crystal & symmetry & system & functional & remark & result \\
\hline
Si & Fd-3m & Mg on Si's site at the perfect 60° dislocation, Burgers vector 1/2⟨110⟩, line along ⟨110⟩, glide plane (111), core structure: glide set, with a 5/7 ring and its core atoms paired along the line, one defect per 15.4 Å of line & DFT-r2SCAN & this method missed its lab check; the clean dislocation would itself be charged & binding energy to the dislocation (positive = attractive) for a mid-gap Fermi level, charge state 0 at the core and -1 in the bulk 1.74 eV \\
hexagonal silicon carbide & #186 & interstitial N at the Si core of the basal 30° Shockley partial, 4H polytype, Burgers vector 1/3⟨1-100⟩, line along ⟨11-20⟩, glide plane (0001), core structure: glide set, with its core atoms paired along the line, one defect per 12.3 Å of line & HSE06 on r2SCAN geometries & the same calculation in r2SCAN missed its lab check in Si & binding energy to the dislocation (positive = attractive) for a mid-gap Fermi level, charge state +1 at the core and 0 in the bulk 2.22 eV; defect–dislocation binding energy for q = +1, positive for attraction 2.84 eV; defect–dislocation binding energy for q = -1, positive for attraction 1.99 eV \\
cubic gallium arsenide & #216 & interstitial O at the perfect screw dislocation, Burgers vector 1/2⟨110⟩, line along ⟨110⟩, core structure: glide set, reconstructed with a double period, one defect per 16.0 Å of line & HSE06 on r2SCAN geometries & the same calculation in r2SCAN missed its lab check in Si & defect–dislocation binding energy for q = 0, positive for attraction 2.21 eV \\
cubic indium phosphide & #216 & interstitial H at the P core of the perfect 60° dislocation, Burgers vector 1/2⟨110⟩, line along ⟨110⟩, glide plane (111), core structure: glide set, with a 5/7 ring and a single period, one defect per 16.7 Å of line & HSE06 on r2SCAN geometries & the same calculation in r2SCAN missed its lab check in Si; includes the potential of a charged line, which depends on the cell & segregation energy to the dislocation with E$_F$ at VBM + 0.81 eV, sign chosen so that positive means attraction 1.51 eV; segregation energy to the dislocation with E$_F$ at VBM + 1.2 eV, sign chosen so that positive means attraction 1.51 eV \\